When the reaction Ru(dmbd)(CO)3 → Ru(dmbd)(CO)2* + CO* (Ru(dmbd)(CO)3 = tricarbonyl(2,3-dimethylbutadiene)ruthenium) at a full inhibitor layer of 3-hexyne (bound by hexyne → C6H9* + ½ H2; 2.8 per nm²) on bare TiN(100) surface (slab cell with a surface area of 1.78 nm²) is calculated with r²SCAN+rVV10 (remark: an unconfirmed saddle), the reacting Ru···C separation at the transition state is 2.09 Å and the reacting C···Ti separation at the transition state is 2.49 Å.
We ran r²SCAN+rVV10 on the reaction Ru(tmm)(CO)3 → Ru(tmm)(CO)2* + CO* (Ru(tmm)(CO)3 = tricarbonyl(trimethylenemethane)ruthenium) at a full inhibitor layer of trichloro(propyl)silane (bound by Si(nPr)Cl3 → SiC3H7Cl* + 2 Cl*; 1.3 per nm²), less one molecule per cell, on clean Ru(0001) (slab cell with a surface area of 1.57 nm²) (remark: the inhibitors move aside, over an unknown barrier) and found that its smaller reactive Ru-C separation at the transition state is 2.51 Å and its reacting Ru-C distance at the transition state (longer of two) is 2.74 Å.
We ran r²SCAN+rVV10 on the reaction Ru(dmbd)(CO)3 → Ru(dmbd)(CO)2* + CO* (Ru(dmbd)(CO)3 = tricarbonyl(2,3-dimethylbutadiene)ruthenium) at a full inhibitor layer of ethanol (bound by EtOH → C2H5O* + ½ H2; 4.7 per nm²), less one molecule per cell, on clean Cu(111) (slab cell with a surface area of 1.48 nm²) (remark: an unconfirmed saddle; the inhibitors move aside, over an unknown barrier) and found that its reacting Ru···C separation at the transition state is 2.75 Å and its reacting C···Cu separation at the transition state is 1.87 Å.